Computed values

## MgAl2O4 (Imma)
vdW-DF results
formation energy from the elements: -3.11 eV/atom
observed: MgAl2O4 (spinel, Fd-3m): formation enthalpy -2303.6 kJ/mol (298 K)

## Pt1 Si4 Ti3 (Pm), -0.75% biaxial strain in the (010) plane
PET-OMAD-S (machine-learned potential) results
atomic volume: 14.4 Å³ per atom